Simulation summary

crystal  symmetry  case  theory  remark  result  experiment
YCsSe2  R-3m  -  PBEsol  -  atomic volume 31.2 Å3/atom  -
Cl4 Ga1 O1 Ta1  C2, no. 5  ultrathin sheet, 2-layer slab  HISS+SOC  -  computed bandgap 3.12 eV  -
RbMnP  No. 129  neutral H$_\text{i}$ center, periodic cell with 24 atoms  r²SCAN  -  D(E) averaged from about 0.4 eV below to about 0.4 eV above E$_F$ 0.591 states/eV per atom; degree of spin polarisation around E$_F$ -25.00 %; cell spin magnetic moment 16.18 μB; largest single-site spin moment (m$_{max}$) 2.179 μB  -
Pd$_9$AgBi$_2$  No. 123  Zn$_\text{Pd}$ center (site 2 of 4), 1 in every 18 substituted  MACE-MPA-0 (machine-learned potential)  -  substitutional energy -0.30 eV  -
Sr2Rh4CuSb3  C222  Pt substituting for Rh (site 1 of 3), 1 in 12  HISS  -  D(E) averaged from about 0.4 eV below to about 0.4 eV above E$_F$ 0.427 states/eV per atom  -
MnFe$_{14}$Co  No. 65  neutral Vac$_\text{Fe}$ center (site 3 of 6), 32-site supercell, all Δμ = 0 relative to the elemental phases  N12  doubtful: it includes the strain energy of another functional's geometry  formation energy E$_f$ 2.33 eV  -
Sr$_3$Ti$_2$RuO$_9$  No. 164  Rb$_\text{Sr}$ center (site 2 of 2), 1 in every 6 substituted  SCAN+rVV10  doubtful: it includes the strain energy of another functional's geometry  substitutional energy 3.74 eV  -
face-centered cubic Zr  -  (110) face, 11.0 Å thick film  PBEsol+SOC  -  work function φ 3.34 eV  Zr (P63/mmc): work function 4 eV
BaSrH2Br4  Pm  -  r²SCAN  -  atomic volume 28.5 Å3/atom  -
NbNi$_2$Sn  No. 225  (110) face, 13.0 Å thick film  PBEsol  -  D(E) averaged from about 0.2 eV below to about 0.2 eV above E$_F$ 0.586 states/eV per atom  -
Hf2Se3Te  Pm  Bi substituting for Se (site 2 of 3), 1 in 12  rVV10  -  substitutional energy 2.53 eV  -
BaPdBiSb  No. 11  neutral Pd$_\text{i}$ center, periodic cell with 32 atoms  PBEsol  -  greatest distance moved by any host atom 0.365 Å  -
Ga$_2$GeTe  No. 122  (110) face, 8.4 Å thick film  r²SCAN  -  computed minimum direct energy gap 1.268 eV  -
TiAl  No. 141  -  PBEsol+DMFT  -  largest local d moment surviving at long times in the paramagnet 0.122 μB; largest instantaneous d-shell magnetic moment 1.659 μB; m*/m$_{band}$ 1.172  -
V$_4$Rh  No. 12  -  r2SCAN-L  doubtful: it includes the strain energy of another functional's geometry  enthalpy of formation -0.21 eV/atom  -
CuAu-ordered CuAlSe$_2$  -  Zn$_\text{Cu}$ center, 1 in every 8 substituted  rVV10  doubtful  substitutional energy 0.96 eV  -
Ca2LaCu  P4mm  -  r²SCAN  -  D(E) averaged from about 0.4 eV below to about 0.4 eV above E$_F$ 1.054 states/eV per atom  -
BaGeAs  -  thin (11$\bar{2}$0)-oriented layer, thickness ~9 Å, P replacing the outermost As atoms  MS1  -  D(E) averaged from about 0.2 eV below to about 0.2 eV above E$_F$ 0.356 states/eV per atom  -
TaMoN  No. 129  -  rev-vdW-DF2  -  D(E) averaged from about 0.4 eV below to about 0.4 eV above E$_F$ 0.291 states/eV per atom  -
CoCu2Al4  R-3m  -  LDA  -  D(E) averaged from about 0.2 eV below to about 0.2 eV above E$_F$ 0.552 states/eV per atom; largest single-site spin moment (m$_{max}$) 0.000 μB  -
As$_4$Se$_3$  No. 166  Te$_\text{As}$ center (3-fold site), 1 in every 16 substituted  r2SCAN+D3(BJ)  -  cell parameter a 3.782 Å; lattice constant c 39.84 Å; ⟨d$_{NN}$⟩ (dopant site, 3-fold coordination) 2.725 Å; atomic volume change ΔΩ/Ω$_0$ 2.917 %  -
Ag$_2$GaBS$_4$  No. 82  -  HISS  -  effective mass of electrons 0.24 m_e  -
MnCoPd$_2$Ni$_8$  No. 107  -  PBEsol  -  atomic volume 11.3 Å3/atom  -
SrAu$_3$Sn$_2$  No. 2  neutral Vac$_\text{Sn}$ center (7-fold site), periodic cell with 24 atoms  r²SCAN  -  D(E) averaged from about 0.4 eV below to about 0.4 eV above E$_F$ 0.328 states/eV per atom  -